Compound & Symmetry & Case & Theory & Result & measured \\
\hline
HfZrTi$_4$N$_6$ & C2/m & (100) facet, 4.6 Å thick layer & GGA-PBEsol & WF 3.5 eV & - \\
CoPtGeSi & P2$_1$ & (001) facet, 5.5 Å thick layer & MACE-MPA-0 (machine-learned potential) & E$_{surf}$ 0.9 J m-2 & - \\
tetragonal Bi$_2$Pd & - & neutral Bi antisite on the Pd site, calculated in a cell of 27 atoms & DFT-LDA & D(E) averaged from about 0.4 eV below to about 0.4 eV above E$_F$ 0.429 states/eV per atom & - \\
4H-silver & - & (0001) facet, 16.4 Å thick layer & PET-OMAD-S (machine-learned potential) & E$_{surf}$ 1.0 J m-2 & Ag (Fm-3m): mean surface energy = 1.14 J/m² (crystal-vapor) \\